1. BaMgBiF (P4/nmm), O on F's site, in the growth that favours it most: r2SCAN+rVV10 with HSE06 band edges ΔH_f (E_F = E_VBM + E_g/2) 1.63 eV
2. 2H-MoSe2, point defect W_Mo, under the most favorable growth conditions for the defect: r2SCAN+rVV10 with HSE06 band edges (remark: further charges may be stable) ΔH_f (E_F = E_VBM + E_g/2) 0.01 eV